DFT results

Within LAK on r2SCAN geometries, an O atom (bonded to 3 Ga; 2.56 Å from the defect) at an O vacancy (charge 0; the missing O was bonded to 3 Ga; nearest metals Ga at 1.5 Å, Ga at 1.7 Å, Ga at 2.0 Å, Ga at 2.8 Å and Ga at 3.1 Å) in glassy Ga2O3 (remark: such values missed their lab check; a learned potential made the glass) is found to have a nuclear quadrupole coupling constant C_Q of ¹⁷O of 6.46 MHz.
Within HISS + transition-state theory with r2SCAN prefactors, an O vacancy in amorphous In-Zn oxide (In:Zn = 1:3) (remark: a learned potential made the glass; not checked against measurements) is found to have a SD over samples of the activation energy for defect diffusion (charge +2, 100–400 °C) of 0.32 eV.
ZrCp(NMe2)3 adsorbed on amorphous SiO2 with 4.1 Si-CH3 per nm² (coverage 0.69 per nm², intact) was studied in rev-vdW-DF2//r2SCAN+rVV10 (remark: not checked against measurements; one small patch, and a learned potential made the glass), where its electronic adsorption energy ΔE_ads, exothermic negative equals -0.72 eV.
a free-standing (110) film of 8 cation layers cut from polar orthorhombic (Pca21) ZrO2 (polar axis c, with 3 NH3 taken up on each face per 37 Å² cell) was studied in r2SCAN+rVV10 (remark: not checked against measurements), where its average bond distance in metal layer 1 counting inward from the surface (mean of top and bottom) equals 2.135 angstrom, its average bond distance in metal layer 2 counting inward from the surface (mean of top and bottom) equals 2.149 angstrom, its average bond distance in metal layer 3 counting inward from the surface (mean of top and bottom) equals 2.144 angstrom and its average bond distance in metal layer 4 counting inward from the surface (mean of top and bottom) equals 2.147 angstrom.
The etch step F(g) → F (on its neighbour Si), with the surface's Si-Si parted (the first reaction of F• near the Si-Si back bond of (*Si)2(*SiF)SiF) on Si(100)-(2×1), with one F on each dimer atom (1.18 nm² cell) was studied in rev-vdW-DF2//r2SCAN+rVV10 (remark: not checked against measurements; its electronic state is in doubt), where its reaction energy referenced to the separated reactants equals -3.55 eV.
Within HSE06-D3(BJ)//r2SCAN+rVV10, the reaction GaCl3(g) → GaCl2* + Cl* (dissociative adsorption; GaCl2 goes to the Ge atom and Cl to the Si atom) at the two atoms of one dimer (bare Si and bare Ge) on H-terminated Si(001)-(2×1) except at the reaction site (2.36 nm² slab cell) (remark: not checked against measurements) is found to have an energy of reaction, from isolated reactants to product of -2.77 eV.
Pca2₁ Hf0.5Zr0.5O2 with Gd on 12.5% and Ta on 12.5% of the cation sites (zero stress, one Hf12Zr12Gd4Ta4O64 SQS supercell, coherent switching, oxygen moving across the cation planes, Pbcm pathway) was studied in r²SCAN (remark: the same calculation in r2SCAN+rVV10 missed its lab check; real films switch at far lower fields), where its forward intrinsic coercive field (maximum-slope estimate from the switching path) equals 15.7 MV/cm and its E_c,int from the path's maximum slope, backward direction equals 16.1 MV/cm.
the reaction SiHFClBr(g) + e⁻ → SiHFCl⁻(g) + Br(g) was studied in PBE0-D3(BJ)//ωB97X-D3(BJ) (remark: not checked against measurements), where its thermochemical threshold at 0 K equals 2.07 eV.
Within LDA on rescaled PBEsol geometries, Mo(523) (Im-3m, No. 229) (off-cut from (211), not reconstructed) (remark: not checked against measurements) is found to have a γ_surf of 3.46 J/m². When Mo (Im-3m) is measured, the mean surface energy is 1.96 J/m² (solid-vapor, at the melting point).
a shorted capacitor of polar (Pca21) HfO2 (111) between Si-ended CoSi2(111) electrodes (6 cation planes thick, fluorite-type CoSi2 strained to fit the film, abrupt single-domain model, polarization counted from cubic fluorite) was studied in r2SCAN+rVV10 (remark: not checked against measurements; the electrode is strained by up to 5.3%), where its out-of-plane polarization P_z of the film's central structure, evaluated at zero field with cubic fluorite as the reference equals 35.1 μC cm⁻², its displacement field D in the middle of the film equals 36.0 μC cm⁻² and its out-of-plane strain at the film center relative to bulk with the same in-plane lattice parameters equals 0.1 %.
gaseous GeMe3(CF3) (name: trimethyl(trifluoromethyl)germane) was studied in PBE0-D3(BJ)//ωB97X-D3(BJ) (remark: not checked against measurements), where its vertical ionisation energy (VIE) equals 10.50 eV and its adiabatic IP equals 9.23 eV.
aqueous dissociation ([Cd(H2O)7]^2+ = [Cd(OH)(H2O)5]^+ + H2O + H^+) was studied in LC-ωPBE-D3(BJ)/SMD//B3LYP-D4 with no outer waters and a literature proton hydration energy (remark: the same calculation in ωB97M-V/SMD missed its lab check; the method's mean absolute error on like measurements is 4.1 log units), where its acidity constant pK_a at 25 °C equals 9.5.
Within LC-ωPBE-D3(BJ)/SMD//B3LYP-D4, the aqueous cleavage of the Sn-O bond of Sn(CH3)(OH)2-OSn(OH)2CH3 (a cluster model of a tin-oxo resist) by acid hydrolysis with H3O⁺ (3 further explicit waters, etchant at 1 mol/L, hydrolysis) (remark: this method missed its lab check; rough, as its top isn't a saddle; the metal has fewer neighbors than in many solids, so may react far more easily than its film; the metal may hold too few waters; ωB97M-V's barriers on metals are below measured ones; forms with a further bridge, which can be much lower, were left out) is found to have a maximum Gibbs energy rise from the reactants or any minimum to a later transition state at 25 °C of 12.5 kJ mol⁻¹ and a common logarithm of the transition-state theory (TST) rate per bond per second in 1 molar etchant at 25 °C of 10.6.
Tricarbonyl(trimethylenemethane)ruthenium adsorbed on a full inhibitor layer of 3-hexyne (bound by hexyne → C6H9* + ½ H2; 3.4 per nm²) on clean Co(0001) surface (1.47 nm² periodic slab, gas held at 10 Pa) was studied in transition-state theory on rev-vdW-DF2//r2SCAN+rVV10 (remark: not checked against measurements; with estimated vibrations), where its base-10 logarithm of the equilibrium fractional coverage of the intact adsorbate at 250 °C, without reactions equals -10.5.
Within PBE0-D3(BJ)//ωB97X-D3(BJ), the gas-phase dissociation SbH2(vinyl) → SbH(vinyl) + H (remark: not checked against measurements) is found to have a bond dissociation energy (BDE) at 0 K of 2.62 eV.
the gas-phase reaction MoF6 + cyclo[NHSiH2NHSiH2] → Mo(cyclo[NSiH2NHSiH2])F5 + HF (second reactant: a molecular model of a silazane ring of two Si; surface modeled: silicon nitride) was studied in ωB97M-V//ωB97X-D3(BJ) (remark: not checked against measurements; a structure keeps a stray imaginary mode), where its 298 K activation enthalpy for the singlet channel measured from the separated-reactant asymptote equals 57.7 kJ mol⁻¹.